DFT results

Q: What does r²SCAN give for a Hf<sub>Ti</sub> center (6-fold site) in hexagonal Ti<sub>4</sub>C<sub>3</sub>Bi [#194] (Hf doping level: 3.12%)?
A: The density of electronic states g(E) within roughly 0.4 eV on either side of the Fermi level is 0.474 states/eV per atom.